DFT results

| formula | space group | case | functional | result |
|---|---|---|---|---|
| Hf3N5TiZr | Imm2, orthorhombic | (001) plane strained biaxially by -1.5% | r2SCAN | density of states within about 0.2 eV of the Fermi level 0.314 states/eV per atom; energy relative to the unstrained cell 9.243 meV/atom; mean in-plane stress, positive in tension -8.852 GPa |
| Sn6S | P-31c | -1% biaxial strain in the (0001) plane | rev-vdW-DF2 | strain normal to the (0001) plane 0.791 % |